DFT results

* single Ca atom on freestanding 1T-HfS2 monolayer with two S vacancies at nearest sites on opposite faces, at its landing site: r2SCAN+rVV10 (remark: the spin state depends on the k-mesh) Hirshfeld magnetic moment of Ca 0.06 μB, total magnetisation 2 μB